Simulation summary

## Mo_ads on the Mo/Si-terminated (110) surface of MoSi2 (C11b), non-reconstructed surface
r²SCAN results
remark: not checked against measurements; its lowest form is Mo on Si's site plus Si adatom; uses lower magnetic states in which it wasn't relaxed; this ideal face wouldn't be stable in equilibrium
Vineyard attempt frequency (across [-110]): 12 THz
magnitude of the saddle's imaginary frequency (across [-110]): 1.9 THz